DFT results

Task: estimate the r²SCAN result for the (100) face of stannite InZn₂CuS₄ (10.8 Å thick film).
Answer: surface energy 1.07 J/m²

Task: estimate the HISS result for the (001) surface of Li2O (P42/mnm) (9.2 Å film).
Answer: theoretical smallest direct gap 5.117 eV

Q: What does r2SCAN+SOC give for the (001) face of BiPdTe (P2₁3) (13.3 Å thick film)?
A: The work function is 4.50 eV.

Q: What does RPA@PBEsol give for V4Co3Ru (Im-3m) (remark: doubtful: it includes the strain energy of another functional's geometry)?
A: The energy of mixing from VRu and VCo in the Pm-3m structure is 9.298 meV/atom.